{"compound": "Al2TaNbO8", "space_group": "Cm", "method": "GGA-PBEsol", "computed energy gap [eV]": 3.65}
{"compound": "Zr4N4BrClI2", "space_group": "No. 42", "method": "PET-OMat-S+D3(BJ) (machine-learned potential)", "volume [Å³/atom]": 22.2}
{"compound": "Cu4AuSn", "space_group": "No. 5", "method": "HSE", "density of states within about 0.2 eV of the Fermi energy [states/eV per atom]": 0.208}
{"compound": "Ba2NiAg3Si2", "space_group": "No. 156", "system": "under an applied pressure of 4 GPa", "method": "r2SCAN+SOC", "density of states within about 0.2 eV of the Fermi energy [states/eV per atom]": 0.407}
{"compound": "In3Ga4BSb8", "space_group": "No. 156", "system": "-1.2% [11-20] uniaxial strain", "method": "GGA-PBEsol", "computed energy gap [eV]": 0.00}
{"compound": "SO3", "space_group": "No. 14", "system": "under +2.25% shear between [001] and [010]", "method": "r2SCAN+D3(BJ)", "absorption edge at α = 10 μm⁻¹ [eV]": 7.174, "power reflection coefficient at 589 nm [%]": 6.659, "589 nm refractive index": 1.696, "extinction coefficient k at 589 nm": 0.000, "193 nm refractive index": 2.011, "extinction coefficient k at 193 nm": 0.001}
{"compound": "ordered Cd0.5Hg0.5Se", "space_group": "No. 123", "method": "r²SCAN", "unit cell dimension a [angstrom]": 4.042, "cell length c [angstrom]": 5.711, "D_calc [g/cm³]": 8.380, "average distance from each atom to its closest neighbor [angstrom]": 2.855}
{"compound": "BaCoZnAl", "space_group": "R3m", "system": "+3% biaxial strain in the (11-20) plane", "method": "r²SCAN", "unit cell dimension a [angstrom]": 4.363, "cell length c [angstrom]": 17.72, "D_calc [g/cm³]": 5.041, "average distance from each atom to its closest neighbor [angstrom]": 2.664, "distance from aluminum to the closest atom in its first coordination shell [angstrom]": 2.464, "longest center-to-vertex distance in the Al coordination polyhedron [angstrom]": 2.585}